Calculated properties

Formula  Space group  Functional  Lattice constant a [Å]  Lattice constant c [Å]  Density [g/cm³]  Mean distance to the nearest neighbour [Å]
Ta2V2GeSi  #99  r²SCAN  3.559  7.025  10.53  2.555